At the HSE06 level, AgHg2InS4 (I-42m) shows a calculated energy gap of 0.90 eV. At the TM level, Ti4N (Pm-3m) (using the Zr4N cell parameters) shows a density of states within about 0.2 eV of the Fermi energy of 1.290 states/eV per atom, a spin polarization near the Fermi level of -16.84 % and a maximum local spin moment of 0.353 μ_B. At the PBEsol level, CdLiSb (P6_3mc) shows a softest optical mode frequency at q = 0 (negative if unstable) of 42.74 cm^-1. According to PET-OMat-S (machine-learned potential), TaNbMn (Imma) has a B0 of 202 GPa. At the r2SCAN+D3(BJ)-ATM level, CaZn3Se4 (Pm) shows a calculated direct band gap of 1.826 eV. At the HSE06 level, Nb2WO8 (Cm) shows a calculated energy gap of 3.09 eV. At the BEEF-vdW level, Na2Ge2O5 (C2/m) (remark: doubtful: it includes the strain energy of another functional's geometry) shows an E_f of -1.63 eV/atom. At the rVV10 level, BiMgSbF8 (Cm) shows an E_f of -2.81 eV/atom. According to PBEsol, PtMg2Ba (R3m) has a softest optical mode frequency at q = 0 (negative if unstable) of 55.49 cm^-1, an ab-plane electron-phonon resistivity at room temperature of 28.36 μΩ-cm, a phonon-induced electrical resistivity in the c direction at room temperature of 61.50 μΩ-cm, a λe-ph of 0.484 and an electron mean free path at room temperature of 5.920 nm. At the PBEsol level, Sr2BN2Br (R-3m) (remark: without LO-TO splitting) shows a top zone-centre optical mode of 1734 cm^-1. According to MACE-MPA-0 (machine-learned potential), AgAuLaGe2 (I-4m2) has a B0 of 83 GPa. According to r2SCAN+D3(BJ)-ATM, ZrGe2O6 (P-31m) (remark: doubtful) has an electron effective mass of 0.90 m₀.